## ordinary Zn–O bond in the vicinity of the interface of amorphous SiO₂ on amorphous InGaZnO₄, 0.6 Å into the amorphous SiO2 from interface 1, total charge 0, reaction: Zn-O + H2 → Zn-H + H-O
r2SCAN+rVV10 results
remark: one path at one site in one model; not checked against measurements
energy of the initial state relative to the neutral site alone and H2 in the gas: -0.13 eV
energy of the transition state relative to the neutral site alone and H2 in the gas: 2.27 eV
energy of the final state relative to the neutral site alone and H2 in the gas: 1.97 eV

## hydroxyl-terminated α-Al₂O₃(0001) (15.3 μ-OH/nm²), gain peak (mostly the O-H stretch of weakly hydrogen-bonded OH bonded to two Al; the lower in wavenumber of 2 such) in the infrared difference spectrum (after less before, reacting groups only, field normal to the surface, 20 cm-1 line width) of the step O-H* + MoOCl4 → O-MoOCl3* + HCl, simulation cell of 1.4 nm²
r2SCAN+rVV10 results
remark: such values missed their lab check in r2SCAN+rVV10; the product may have lower forms
harmonic wavenumber: 3588 cm-1

## cyclo[CH₂CH₂CH₂CH₂CH₂CH₂](ads) on Cu(111)
r2SCAN+rVV10//rev-vdW-DF2 results
remark: the same calculation in rev-vdW-DF2 missed its lab check on binding energies
harmonic free energy of adsorption at 10 Pa (200 °C): 0.42 eV
harmonic free energy of adsorption at 10 Pa (300 °C): 0.64 eV
harmonic free energy of adsorption at 10 Pa (400 °C): 0.85 eV

## amorphous InGaZnO4 (cooled at 3 K/ps), O atom (bonded to 2 In and 1 Ga at 1.82 to 2.16 Å) (the lower in coupling of 2 such), defect-free, quenched sample 2
r2SCAN with semicore states results
remark: such values missed their lab check; a learned potential made the glass
quadrupole coupling C_Q of ¹⁷O: 4.29 MHz